DFT results

Task: estimate the HSE06 on r²SCAN geometries result for an O atom (neighbours In at 2.13 Å (which has 5 O), In at 2.17 Å (3 O), In at 2.24 Å (5 O), In at 2.62 Å (6 O); 2.59 Å from the defect) at an O vacancy holding one H (charge 0; as H on metal; the missing O was bonded to 2 In and 1 Zn; nearest metals Zn at 1.9 Å, In at 2.2 Å, In at 2.2 Å, In at 3.2 Å and Zn at 3.2 Å) in amorphous InGaZnO4 with a low mass density of 5.53 g cm⁻³ (remark: not checked against measurements; a learned potential made the glass; it may ionize in a larger cell; this form is never the stable one in HSE06).
Answer: contact hyperfine parameter for O-17 -53.1 MHz, smallest-magnitude principal value of the ¹⁷O hyperfine tensor -42.2 MHz, intermediate-magnitude principal component of the oxygen-17 hyperfine interaction -42.4 MHz and oxygen-17 principal hyperfine parameter A of largest magnitude -74.6 MHz

Task: estimate the transition-state theory on ωB97M-V//r²SCAN+rVV10 result for tetrakis(dimethylamido)hafnium adsorbed on a full inhibitor layer of bis(dimethylamino)dimethylsilane (bound by SiMe2(NMe2)2 + H* → SiC4H12N* + C2H7N; 0.7 per nm²) on methylated amorphous SiO2 with 2.8 Si-CH3/nm² and 1.4 OH/nm² (model of SiOCH) (1.45 nm² of surface per supercell) (remark: not checked against measurements; one patch of a glass that a learned potential made; the slab may have a lower form; with estimated vibrations).
Answer: Arrhenius activation energy E_a,des for desorption of the intact molecule, T = 250 °C 0.81 eV, log10 of the rate constant for non-dissociative desorption in s⁻¹ at 150 °C 9.4, log10 of the rate constant for non-dissociative desorption in s⁻¹ at 250 °C 11.3 and log10 of the rate constant for non-dissociative desorption in s⁻¹ at 350 °C 12.5

Task: estimate the r²SCAN ΔSCF on r²SCAN+rVV10 geometries result for a C atom (in C3H8N; bonded to 3 H and N) of the adsorbed product of the step Hf(NEtMe)4 → Hf(NEtMe)3* + NEtMe* on bare monoclinic HfO2(-111) (coverage 0.76 per nm²) (remark: its lab check passed, but had no case like this; the product may have lower forms).
Answer: C 1s XPS peak position on a binding-energy scale zeroed at the adsorbate-free surface's vacuum level and calibrated with one measured line 290.10 eV